Calculated properties

| compound | system | theory | minimum O-Hf distance between adsorbate O and surface Hf [Å] | shortest O-H···O hydrogen bond length, from the adsorbate's H to the acceptor [Å] | largest change in O–H bond distance upon adsorption [Å] | largest change in C–O bond distance upon adsorption [Å] | largest change in C–H bond distance upon adsorption [Å] |
|---|---|---|---|---|---|---|---|
| MeOH adsorbed on bare monoclinic HfO2(-111) | adsorbed as the whole molecule, 0.76 per square nanometre | r²SCAN+rVV10 | 2.22 | 1.45 | 0.096 | 0.009 | -0.008 |